Simulation summary

At the optB88-vdW level, BFCl2 in Cmcm shows a theoretical direct band gap of 4.854 eV.
According to HSE12s+SOC, PbHg3ZnS5 in R3m has a theoretical direct band gap of 0.919 eV.
According to LAK, Al3BN2P2 in P-4m2 has a theoretical direct band gap of 1.089 eV.
At the HSEsol level, C2HgN2 in I-42d (P = 0.5 GPa) shows a theoretical direct band gap of 6.185 eV.
According to HSE06 hybrid DFT, ordered Ga0.8Al0.2Sb in I-4 has a theoretical direct band gap of 1.030 eV. Experimentally, Ga0.8Al0.2Sb (alloy, F-43m) has a band gap of 0.94 eV (300 K, cast ingot, p-type 8.6e17 to 2.8e18 cm-3, optical).
At the B3PW91 level, K2MgTiTe4 in I-42m shows a theoretical direct band gap of 2.434 eV.
At the HSE06 hybrid DFT level, CaBeGe in F-43m shows a theoretical direct band gap of 2.031 eV and a direction-averaged hole mass m_h (harmonic mean) of 0.345 m_0.
According to GW (G0W0 from HSE06), PbHg2ZnTe4 in P3m1 (remark: doubtful: the step to a band edge, which was taken from another method's bands, may not hold here) has a theoretical direct band gap of 0.770 eV.
At the HISS level, PNO2Br6 in C2/m shows a theoretical direct band gap of 1.562 eV.
At the M06-SX level, ordered PbS0.5Te0.5 in R-3m shows a theoretical direct band gap of 0.980 eV.
At the vdW-DF3-opt2 level, AgSc2AsSe2 in I-4m2 (+1% uniaxial deformation along [100]) shows a theoretical direct band gap of 1.439 eV.
According to HSE06 hybrid DFT, wurtzite CdSe in P63mc (at 0.5 GPa) has a theoretical direct band gap of 1.585 eV. Experimentally, CdSe (P63mc) at ambient pressure has a band gap of 1.7 eV (bulk).
At the r2SCAN+D3(BJ) level, Sr2AsPS6 in R3 shows a theoretical direct band gap of 2.907 eV.
At the LAK level, Hg4Zn2S3Se3 in P3m1 (remark: doubtful: the gap is so narrow that the bands may be crossed or inverted) shows a theoretical direct band gap of 0.085 eV.
According to evGW0@r2SCAN, Sn2O3 (tin sesquioxide) in C2/m has a theoretical direct band gap of 3.341 eV.
According to HSE06 hybrid DFT, LaY2LuO6 in P3m1 (under biaxial strain of -1.5% in the (0001) plane, other dimensions fixed) has a theoretical direct band gap of 5.856 eV, an E_strain of 7.972 meV atom⁻¹ and a mean biaxial stress (tension positive) of -6.292 GPa.